Calculated properties

Q: What does r²SCAN give for Cu$_{3}$Al [I4/mmm] (remark: without LO-TO splitting)?
A: The highest phonon wavenumber at q = 0 (without LO–TO splitting) is 297 cm⁻¹.

Task: estimate the GGA-PBEsol result for CdAlPSe [R3m].
Answer: harmonic mean of the directional hole effective masses 0.282 mₑ, G$_{VRH}$ 28.36 GPa, Young's modulus (Voigt–Reuss–Hill average) 74.66 GPa, elastic tensor component C$_{11}$ 107.6 GPa and elastic tensor component C$_{12}$ 44.93 GPa